First-principles data

Within DFT-HSE06, the (110) orthorhombic GeIrSr2 surface (Amm2, no. 38) (9.5 Å film) is found to have a density of states within about 0.2 eV of the Fermi level of 0.415 states/eV per atom.
The (10-10) surface of D019 Fe3Ga (P63/mmc) (8.8 Å film) was studied in DFT-HSE06, where its density of states within about 0.2 eV of the Fermi level equals 0.276 states/eV per atom, its spin polarisation near the Fermi level equals -20.82 % and its largest spin moment on one atom equals 3.053 μB.
A two-dimensional crystal of monoclinic S6TaZr2 (C2/m, no. 12) (1 layer) was studied in DFT-r2SCAN, where its density of states within about 0.2 eV of the Fermi level equals 0.336 states/eV per atom.
cubic MoPdTiZr (F-43m, no. 216) was studied in DFT-r2SCAN, where its density of states within about 0.2 eV of the Fermi level equals 0.436 states/eV per atom and its mean Fermi velocity equals 3.779 10⁵ m/s.
Within DFT-r2SCAN, the (110) surface of Hf3MnIr2 (P4/mmm) (4.6 Å film) (remark: doubtful) is found to have a density of states within about 0.2 eV of the Fermi level of 0.879 states/eV per atom and a spin polarisation near the Fermi level of -16.82 %.
the (100) monoclinic NbNiO4 surface (C2/m, no. 12) (11.4 Å film) was studied in DFT-r2SCAN, where its density of states within about 0.2 eV of the Fermi level equals 0.180 states/eV per atom, its spin polarisation near the Fermi level equals 72.40 % and its largest spin moment on one atom equals 1.367 μB.
Within r2SCAN+SOC, the (100) surface of Hf5N4 (I4/m) (10.6 Å film) is found to have a density of states within about 0.2 eV of the Fermi level of 0.466 states/eV per atom.
Within r2SCAN+SOC, the (110) tetragonal Ga2PdRu surface (P4/mmm, no. 123) (6.5 Å film) is found to have a density of states within about 0.2 eV of the Fermi level of 0.474 states/eV per atom.